Calculated properties

DFT (r2SCAN) predicts that an In atom (bonded to 5 O; 2.54 Å from the defect) at an O vacancy holding two H (charge +2; as one H on metal and a hydroxyl; the missing O was bonded to 3 In and 1 Zn; nearest metals Zn at 2.1 Å, In at 2.1 Å, In at 2.2 Å, In at 2.7 Å and Zn at 2.8 Å) in amorphous oxide of In and Zn in the atomic ratio 1:3 (remark: such values missed their lab check, which had only other elements; a learned potential made the glass) has a ¹¹⁵In quadrupole coupling C_Q (eQV_zz/h) of 144 MHz and an electric-field-gradient (EFG) asymmetry η of 0.60.
LAK with a full core hole on r²SCAN geometries predicts that an O atom (neighbours Ga at 1.88 Å (which has 4 O), Ga at 1.90 Å (4 O), Zn at 1.98 Å (4 O)) in amorphous InGaZnO4 with a low mass density of 5.24 g cm⁻³ (defect-free, melt-quenched sample 2, broadened by 1 eV, energy scale aligned to the experimental peak of ZnO) (remark: such values missed their lab check; a learned potential made the glass) has a rising-edge energy at 0.25 Mb in the O K-edge absorption spectrum of 532.20 eV, an O K-edge XAS centroid (528–548 eV) of 538.47 eV, an energy of the 1st of 3 peaks in the oxygen K-edge X-ray absorption spectrum of 534.7 eV, a position of the 2nd of 3 oxygen K-edge absorption peaks of 538.2 eV and an O K-edge absorption peak energy (3rd of 3 peaks) of 543.9 eV.
transition-state theory on rev-vdW-DF2//r²SCAN+rVV10 predicts that the reaction Mo(NtBu)2(NMe2)2 → Mo(NtBu)2(NMe2)* + NMe2* (Mo(NtBu)2(NMe2)2 = bis(tert-butylimido)bis(dimethylamido)molybdenum) at a full inhibitor layer of butanethiol (bound by BuSH → C4H9* + S* + ½ H2; 2.7 per nm²), less one molecule per cell, on clean (110) surface of tungsten (1.48 nm² surface unit cell, gas-phase pressure of 10 Pa) (remark: not checked against measurements; with estimated vibrations) has an Arrhenius activation energy of the reaction from the adsorbed state at 250 °C of 0.51 eV, a log10 of the surface reaction rate constant relative to the adsorbed state, k in s⁻¹, T = 250 °C of 4.3, a base-10 logarithm of the reverse rate coefficient in s⁻¹ at 250 °C of 11.5 and a log10(r_fwd / s⁻¹) per site at 250 °C, reverse reaction neglected of -3.7.
HSE06-D3(BJ)//r²SCAN+rVV10 predicts that the reaction Mo(CO)6 → Mo(CO)5* + CO at a full inhibitor layer of butyltrihydroxysilane (bound by Si(nBu)(OH)3 + H* → SiC4H11O2* + H2O; 2.8 per nm²), less one molecule per cell, on OH-terminated amorphous SiO2 (4.1 OH nm⁻²) (1.45 nm² periodic slab model) (remark: not checked against measurements; one patch of a glass that a learned potential made; the slab has a lower form) has an E(adsorbed products) − E(separated reactants) of 0.31 eV.
r²SCAN+rVV10 gives W(CO)6 adsorbed on the clean RuAl(110) surface (associative (non-dissociative) adsorption at 1.00 nm⁻²) (remark: at best metastable, as a reacted form is lower in r2SCAN+rVV10) a minimum W-Al distance between adsorbate W and surface Al of 2.82 Å, a minimum O-Ru distance between adsorbate O and surface Ru of 2.17 Å, a minimum C-Al distance between adsorbate C and surface Al of 2.28 Å, a minimum C-Ru distance between adsorbate C and surface Ru of 1.96 Å, a largest adsorption-induced change in W-C bond length of 0.239 Å and a largest adsorption-induced change in C-O bond length of 0.099 Å.
HSE06 on r²SCAN+rVV10 geometries predicts that vacancy-compensated La-doped HfO2 (monoclinic, P21/c) with 18.8% La on cation sites and 4.69% vacancies on O sites (unstressed, disorder represented by a single Hf26La6O61 quasirandom cell) (remark: not checked against measurements; the polar phase is strongly distorted) has a relative energy with respect to the ferroelectric Pca2_1 phase of -7.5 meV per formula unit.
DFT (r2SCAN) predicts that an In atom (bonded to 5 O; 3.41 Å from the defect) at interstitial H (charge +1; as a hydroxyl; nearest metals In at 2.6 Å, In at 2.7 Å, In at 2.8 Å, In at 2.9 Å and In at 3.1 Å) in amorphous In2O3 (remark: such values missed their lab check, which had only other elements; a learned potential made the glass) has a ¹¹⁵In quadrupole coupling C_Q (eQV_zz/h) of -142 MHz and an electric-field-gradient (EFG) asymmetry η of 0.67.
r²SCAN-D4//ωB97X-D3(BJ) predicts that the electron-induced heterolytic cleavage ReF5 → ReF4⁺ + F⁻ in the gas phase (remark: not checked against measurements) has a thermochemical threshold at 0 K of 10.53 eV.
RPBE on r²SCAN geometries gives F_i at the I1 fault lying in the (0001) plane in Ru (P6_3/mmc) (remark: not checked against measurements) a defect–fault interaction energy at the energetically preferred fault site, negative if attractive of -1.282 eV.
rev-vdW-DF2//r²SCAN+rVV10 predicts that the etch step *HfBr + HBr(g) → *HfBr-Br + H (on 1 O) (HBr splitting its H-Br bond; once the site has reacted with 1 HBr) on clean surface of amorphous HfO2 (in-plane supercell area: 1.19 nm2) (remark: not checked against measurements; a barrierless path may exist; a lower path may exist; one patch of a glass that a learned potential made) has a barrier height measured from the adsorbed state of 0.77 eV and a transition state energy with respect to the separated reactants of 0.16 eV.
r²SCAN-D4//ωB97X-D3(BJ) predicts that the gas-phase dissociative electron attachment e⁻ + ZrF(NMe2) → ZrF⁻ + NMe2 (remark: not checked against measurements; a ground state's spin is unsure) has a thermochemical threshold at 0 K of 3.00 eV.
PBEsol on r²SCAN geometries predicts that a ruthenium substitutional (Ru_Zr) in Zr (P6_3/mmc) (remark: not checked against measurements) has a heat of solution of Ru from bulk ruthenium of 0.22 eV.
ωB97M-V//ωB97X-D3(BJ) predicts that the gas-phase dissociative ionization e⁻ + Ta(NtBu)(NEtMe)3 → Ta(NtBu)(NEtMe)2⁺ (rearranged) + NEtMe + 2 e⁻ (remark: not checked against measurements) has a thermochemical threshold at 0 K of 9.68 eV.
harmonic transition-state theory on optB88-vdW//rev-vdW-DF2 predicts that the cleavage of the N,N'-dimethylacetamidinate ligand from adsorbed AlH2(Me-amd) on Al/Ir-terminated IrAl(110) (both fragments remaining adsorbed) (Me-amd: N,N'-dimethylacetamidinate) (remark: the same calculation in rev-vdW-DF2 missed its lab check on barriers; a bond is so stretched that an adsorbate may be little more than its pieces; the barrier may be far too high, as the path may not begin at the reactant's lowest pose; DFT didn't follow the whole path) has a base-10 logarithm of the forward reaction rate constant in s⁻¹ at 200 °C of -8.0, a base-10 logarithm of the forward reaction rate constant in s⁻¹ at 300 °C of -4.8, a base-10 logarithm of the forward reaction rate constant in s⁻¹ at 400 °C of -2.6 and a log10 of the site-normalized backward rate constant in s⁻¹ at unit coverages, 300 °C of 5.7.
r²SCAN+rVV10 gives ZrO2:La,Ti (P21/c monoclinic), La on 12.5% and Ti on 6.25% of cation sites, compensating vacancies on 3.12% of O sites (unstressed, disorder represented by a single Zr26La4Ti2O62 quasirandom cell) an ECN(O) of 3.2 and a mean interatomic distance from O to its bonded neighbors of 2.135 Å.
r²SCAN+rVV10 gives Zn/Si co-substituted GaN in the layered hexagonal phase, kept flat, with cation-site fractions of 25% and 25%, respectively (unstressed, disorder represented by a single Ga24Zn12Si12N48 quasirandom cell) a V per cation of 21.27 Å^3 and a lattice parameter ratio c/a of 1.426.
r²SCAN+rVV10 predicts that the band of the Si-N stretch of N bonded to three Al and Si (mixed with the skeletal bend at Al bonded to four N; one mode per cell) at the reacting site after the step SiMe3(NMe2) → SiMe3* + NMe2* on bare AlN(10-10) (0.9 nm² cell) (remark: the product may have lower forms) has a harmonic vibrational frequency of 798 1/cm.
transition-state theory on r²SCAN+rVV10 gives tricarbonyl(1,3-cyclohexadiene)ruthenium adsorbed on a full inhibitor layer of bis(dimethylamino)dimethylsilane (bound by SiMe2(NMe2)2 → SiC4H12N* + C2H6N*; 1.1 per nm²), less one molecule per cell, on bare TiN(100) surface (1.78 nm² periodic slab model) (remark: not checked against measurements; with estimated vibrations) a molecular desorption activation energy from the local Arrhenius slope at 250 °C of 1.10 eV, a log10(A_des / s⁻¹) for molecular desorption at 250 °C of 19.2, a log10 k_des (k_des in s⁻¹) for desorption of the intact molecule at 150 °C of 6.0, a log10 k_des (k_des in s⁻¹) for desorption of the intact molecule at 250 °C of 8.6 and a log10 k_des (k_des in s⁻¹) for desorption of the intact molecule at 350 °C of 10.2.
DFT-PBEsol predicts that wurtzite-structure AlN with 8.33% of its cation sites occupied by La ((0001) film, -2% biaxial strain, one Al44La4N48 SQS, single-domain) (remark: not checked against measurements) has an e33 of 1.25 C m⁻², an e31 of -0.71 C m⁻², an e15 of -0.62 C m⁻² and an effective e31 of a clamped film of -1.11 C m⁻².
DD-PBE0 on HSE06 geometries gives the indium–oxygen complex (In_Si–O_i) in Si-I (charge 0, spin 1/2, about Cs symmetry, nucleus: In with 4 Si at 2.51 to 2.65 Å, part of the defect, 2.65 Å from the atom with the most spin) (remark: the isotropic part lacks core polarization) an A_iso(¹¹⁵In) of -131 MHz and a b(¹¹⁵In) (A∥ = a + 2b) of 83.8 MHz.
DFT (r2SCAN) gives a freestanding 0.73 nm thick membrane with (111) surface orientation, made of Mo (Im-3m) (slab of 8 atomic layers, ordered N adlayer (5.8 atoms/nm²) on the top surface, 300 K, transport along [10-1]) (remark: not checked against measurements) a ballistic conductance per unit width at E − EF = -0.2 eV of 5.64 G₀/nm, a ballistic conductance per unit width at E − EF = -0.1 eV of 5.02 G₀/nm, a ballistic conductance per unit width at E − EF = +0.1 eV of 3.56 G₀/nm and a ballistic conductance per unit width at E − EF = +0.2 eV of 5.51 G₀/nm.
rev-vdW-DF2 gives CHCC adsorbed on Rh(211) (remark: this method missed its lab check) a formation energy (reference species: CH4(g), H2(g)) of 3.36 eV.
transition-state theory on r²SCAN+rVV10 gives the reaction [C4H10O3P]* + Ru(tmm)(CO)3 → [C4H10O3P]Ru(tmm)(CO)2* + CO (Ru(tmm)(CO)3 = tricarbonyl(trimethylenemethane)ruthenium) at a full inhibitor layer of butylphosphonic acid (bound by BuPO3H2 + OH* → PC4H10O3* + H2O; 1.4 per nm²), less one molecule per cell, on model native oxide of W: a-WO3, 4.1 OH nm⁻² (1.46 nm² surface unit cell, gas-phase pressure of 10 Pa) (remark: not checked against measurements; an unconfirmed saddle; one patch of a glass that a learned potential made; with estimated vibrations) a lg(r_net / s⁻¹) per site, competing pathways excluded, T = 150 °C of -19.1, a lg(r_net / s⁻¹) per site, competing pathways excluded, T = 250 °C of -15.6 and a lg(r_net / s⁻¹) per site, competing pathways excluded, T = 350 °C of -13.1.
DFT (r2SCAN) gives a zirconium substitutional (Zr_Ag) in Ag (Fm-3m) (remark: the same calculation in PBEsol missed its lab check) a relaxation volume of 4.6 Å^3, a rate of change of formation energy with (111) in-plane biaxial tensile strain of -32 meV/% and a strain coefficient of the formation energy for uniaxial stress along [100], tension positive of -4 meV/%.
hybrid DFT (HSE06) predicts that Cu on Li's site in ferroelectric LiNbO3 (R3c) (remark: this method missed its lab check on levels) has a 0–0 transition energy for hole capture starting from charge state 0 of 3.20 eV, a dFC (hole capture, initial charge state 0) of 1.38 eV, an average phonon energy for hole capture in charge state 0 of 52 meV, a lower limit of the Huang-Rhys parameter for hole capture at q = 0 of 26.8, a classical barrier ΔEb for non-radiative hole capture in the 0 charge state of 0.59 eV and an emission peak energy for radiative hole capture in charge state 0 of 1.81 eV.
ωB97M-V//PBE0-D3(BJ) gives the gas-phase reaction RuCpEt(CO)2 + H2O → RuEt(OH)(CO)2 + CpH (remark: not checked against measurements; the saddle lies below the separated products; the barrier from the reactants' complex may be much higher) an enthalpy of activation at 298 K (one step, relative to separated reactants) of 147.8 kJ/mol, a ΔG^‡ at 298 K, 1 bar for one step, referenced to isolated reactants of 192 kJ/mol, a ΔG^‡ at 500 K, 1 bar for one step, referenced to isolated reactants of 223 kJ/mol and a ΔG^‡ at 700 K, 1 bar for one step, referenced to isolated reactants of 254 kJ/mol.
binary-encounter-Bethe (BEB) theory on Hartree-Fock orbitals with an ωB97M-V threshold gives gaseous Ga(allyl)Me (name: (allyl)(methyl)gallium) (remark: not checked against measurements) a total electron-impact ionization cross section at 8 eV of 0.214 Å², a total electron-impact ionization cross section at 10 eV of 0.776 Å², a total electron-impact ionization cross section at 12 eV of 1.52 Å², a total electron-impact ionization cross section at 15 eV of 2.84 Å², a total electron-impact ionization cross section at 20 eV of 5.86 Å² and a total electron-impact ionization cross section at 30 eV of 10.0 Å².
RPBE//rev-vdW-DF2 gives CH2C(C)NCHC adsorbed on the Ni (111) facet (remark: the same calculation in rev-vdW-DF2 missed its lab check) a ΔEf (vs. CH4(g), NH3(g), H2(g)) of 9.06 eV.
PBEsol on r²SCAN geometries predicts that interstitial Ag in Ti2N (P42/mnm) (remark: not checked against measurements) has a heat of solution of Ag from bulk silver of 5.31 eV.
DFT (LDA) gives zinc blende Al0.75Sc0.25N with compensating vacancies on 4.17% of the cation sites and compensating vacancies on 4.17% of the N sites (stress-free, one quasi-random Al34Sc12N46 cell) a unit-cell parameter a of 4.438 Å.
r²SCAN on HSE06 geometries gives the silicon–vacancy complex (Si_Al–Vac_Al) in corundum (Al2O3) (charge +1, spin 3/2, about C3 symmetry, nucleus: O with 4 Al at 1.86 to 2.07 Å, 2.28 Å from the atom with the most spin, mean of 3 alike) (remark: the ground state is unsure; in a test radical the isotropic part was over 25% off the all-electron value) a ¹⁷O isotropic hyperfine coupling constant of -13.4 MHz and an A_dip(¹⁷O) (A∥ = A_iso + 2A_dip) of -9.26 MHz.
r²SCAN on r²SCAN+rVV10 geometries gives a surface Co atom (bonded to 9 Co, and to F and Cl of the adsorbate; 0.2 Å above the adsorbate-free surface's top heavy atom) beside reacted ClF3 (split into Cl (on Co) and 3 × F (on Co)) on pristine cobalt (0001) substrate (adsorbed at an areal density of 1.19/nm²) (remark: other products may be lower) a Co Bader charge (ground state) of 0.31 e, a Bader charge on core-ionised Co, counting the hole's positive charge of 0.15 e, a m_spin at the Co site (ground state) of 1.96 μB and a local spin moment ms(Co) with the core hole present of 0.61 μB.